Relaxed structures from a DFT study of these cases:
- solid Hf(C11H23N2)(C5Me5)(Me)2 (C11H23N2 has SMILES CCN=C([N-]C(C)(C)C)C(C)(C)C); molecular crystal, hypothetical packing copied from the Zr analogue, an ordered model of a disordered crystal
- gaseous Hf(C11H23N2)(C5Me5)(Me)2 (C11H23N2 has SMILES CCN=C([N-]C(C)(C)C)C(C)(C)C); hypothetical packing copied from the Zr analogue, an ordered model of a disordered crystal

They can include metastable forms, forms that only their symmetry keeps from distorting, and reference structures, such as a clean host or a free molecule. Many lattices were held, and may come from another functional.

The crystal (HfC23H44N2), relaxed in rev-vdW-DF2 with the lattice free:
{"group": "P2_1/c", "cell": {"a": 8.716, "b": 9.953, "c": 27.454, "beta": 98.34}, "sites": [["C", "4e", 0.0232, 0.0849, 0.6222], ["C", "4e", 0.114, 0.7411, 0.0064], ["C", "4e", 0.1261, 0.5833, 0.8086], ["C", "4e", 0.1378, 0.554, 0.8641], ["C", "4e", 0.1737, 0.0559, 0.9495], ["C", "4e", 0.1759, 0.0018, 0.806], ["C", "4e", 0.1792, 0.096, 0.3712], ["C", "4e", 0.207, 0.5164, 0.984], ["C", "4e", 0.2272, 0.0169, 0.1533], ["C", "4e", 0.2398, 0.6677, 0.9825], ["C", "4e", 0.2529, 0.7233, 0.9302], ["C", "4e", 0.3057, 0.715, 0.2342], ["C", "4e", 0.3124, 0.5401, 0.4573], ["C", "4e", 0.3337, 0.2322, 0.2377], ["C", "4e", 0.3413, 0.5419, 0.3072], ["C", "4e", 0.3582, 0.2075, 0.0753], ["C", "4e", 0.391, 0.0527, 0.1737], ["C", "4e", 0.3964, 0.6428, 0.277], ["C", "4e", 0.4019, 0.6815, 0.014], ["C", "4e", 0.4385, 0.1502, 0.2108], ["C", "4e", 0.4658, 0.0741, 0.6596], ["C", "4e", 0.4734, 0.0138, 0.8376], ["C", "4e", 0.4754, 0.1334, 0.8707], ["H", "4e", 0.0002, 0.2331, 0.5167], ["H", "4e", 0.0313, 0.0711, 0.583], ["H", "4e", 0.0361, 0.5199, 0.7877], ["H", "4e", 0.055, 0.1899, 0.6318], ["H", "4e", 0.066, 0.0028, 0.9544], ["H", "4e", 0.0891, 0.0116, 0.4678], ["H", "4e", 0.0942, 0.6894, 0.8014], ["H", "4e", 0.0951, 0.5694, 0.285], ["H", "4e", 0.1024, 0.1564, 0.344], ["H", "4e", 0.105, 0.694, 0.0423], ["H", "4e", 0.1103, 0.0189, 0.6433], ["H", "4e", 0.1382, 0.6518, 0.5132], ["H", "4e", 0.1434, 0.0084, 0.8432], ["H", "4e", 0.1485, 0.1036, 0.1531], ["H", "4e", 0.155, 0.1013, 0.7884], ["H", "4e", 0.1567, 0.0988, 0.9121], ["H", "4e", 0.1662, 0.1341, 0.4078], ["H", "4e", 0.1806, 0.7175, 0.2362], ["H", "4e", 0.1819, 0.5623, 0.6756], ["H", "4e", 0.1917, 0.139, 0.9762], ["H", "4e", 0.2171, 0.5209, 0.6152], ["H", "4e", 0.2219, 0.2469, 0.7146], ["H", "4e", 0.222, 0.0154, 0.5229], ["H", "4e", 0.2368, 0.5635, 0.7953], ["H", "4e", 0.2462, 0.225, 0.0885], ["H", "4e", 0.29, 0.0406, 0.4657], ["H", "4e", 0.2995, 0.1127, 0.3649], ["H", "4e", 0.3082, 0.1782, 0.2708], ["H", "4e", 0.3212, 0.6631, 0.1996], ["H", "4e", 0.3298, 0.5728, 0.4959], ["H", "4e", 0.3423, 0.0902, 0.6629], ["H", "4e", 0.3459, 0.6807, 0.7313], ["H", "4e", 0.3517, 0.1078, 0.0573], ["H", "4e", 0.3624, 0.1517, 0.8827], ["H", "4e", 0.3691, 0.2168, 0.5466], ["H", "4e", 0.386, 0.1706, 0.75], ["H", "4e", 0.3938, 0.6485, 0.052], ["H", "4e", 0.4184, 0.0152, 0.952], ["H", "4e", 0.4369, 0.6234, 0.5963], ["H", "4e", 0.4514, 0.7172, 0.5156], ["H", "4e", 0.4706, 0.503, 0.1308], ["H", "4e", 0.4808, 0.5305, 0.8049], ["H", "4e", 0.4841, 0.6146, 0.9991], ["H", "4e", 0.4944, 0.7251, 0.6486], ["Hf", "4e", 0.4405, 0.728, 0.3645], ["N", "4e", 0.2564, 0.6487, 0.8887], ["N", "4e", 0.2916, 0.6496, 0.4217]]}

A free molecule (23 C, 44 H, 1 Hf and 2 N atoms), relaxed in rev-vdW-DF2:
70
pbc="F F F"
H -0.997 -3.36 -2.206
H -1.884 -2.619 -3.569
H -2.342 -2.251 -1.883
H 0.558 0.243 3.053
H 0.651 -1.308 3.926
H -0.544 -1.098 2.615
H 3.036 0.101 2.392
H 3.712 -1.479 1.919
H 2.965 -1.281 3.511
H 1.458 -3.334 2.821
H 1.985 -3.374 1.128
H 0.267 -3.11 1.512
H 3.831 -1.046 -0.096
H 3.501 -2.774 0.213
H 4.384 -2.289 -1.239
H 2.844 -3.694 -2.418
H 1.163 -3.233 -2.739
H 1.601 -3.936 -1.167
H 1.872 -0.569 -3.187
H 3.466 -1.357 -3.147
H 3.123 0.031 -2.089
H -2.057 0.403 3.512
H -2.818 2.003 3.617
H -1.051 1.865 3.583
H -0.816 4.706 0.867
H -0.727 3.924 2.456
H -2.259 4.635 1.899
H -4.128 -0.866 0.909
H -2.831 -1.068 2.099
H -2.564 -1.548 0.411
H -1.46 4.412 -1.297
H -1.991 3.193 -2.471
H -3.191 4.081 -1.507
H -3.331 -0.425 -1.74
H -4.306 1.051 -1.842
H -2.754 0.967 -2.689
H 0.306 -1.486 -3.25
H -1.024 -0.371 -2.965
H 1.627 1.716 -1.927
H 0.544 3.099 -1.687
H 0.031 1.742 -2.715
H 2.32 1.911 1.103
H 1.205 3.283 0.947
H 1.151 2.265 2.393
N -0.094 -0.954 -1.198
N 1.122 -0.711 0.627
C -1.493 -2.441 -2.554
C 0.476 -0.847 2.941
C 2.892 -0.987 2.452
C 1.298 -2.884 1.829
C 3.563 -2.002 -0.563
C 1.939 -3.257 -1.966
C 2.689 -0.88 -2.529
C -1.979 1.442 3.167
C -1.367 4.068 1.574
C -3.037 -0.79 1.056
C -2.192 3.611 -1.473
C -3.271 0.671 -1.762
C -0.516 -1.26 -2.557
C 1.497 -1.36 1.91
C 2.283 -1.864 -1.399
C 0.569 2.001 -1.784
C 1.282 2.236 1.296
C 1.079 -1.246 -0.625
C -2.037 1.557 1.673
C -1.77 2.766 0.955
C -2.549 0.597 0.747
C -2.141 2.563 -0.405
C -2.612 1.225 -0.537
Hf -0.156 0.989 0.07
